Calculated properties

the reactant complex of the gas-phase protolysis Sn(CH3O)2(CH3)2 + CH3OH → Sn(CH3O)3(CH3) + CH4, singlet by ωB97M-V//ωB97X-D3(BJ) (remark: not checked against measurements) => relative enthalpy at 298 K (vs. separated reactants) -39.1 kJ mol⁻¹
CoFe (space group No. 221), tensile axis ∥ [100], all other σ_ij = 0 by DFT-PBEsol => elastic strain energy per atom under a tensile strain of 1% 0.6 meV atom⁻¹, elastic strain energy per atom under a tensile strain of 2.5% 3.2 meV atom⁻¹, elastic strain energy per atom under a tensile strain of 5% 11.9 meV atom⁻¹, elastic strain energy per atom under a tensile strain of 7.5% 24.7 meV atom⁻¹, elastic strain energy per atom under a tensile strain of 10% 40.0 meV atom⁻¹, elastic strain energy per atom under a tensile strain of 11.2% 48.0 meV atom⁻¹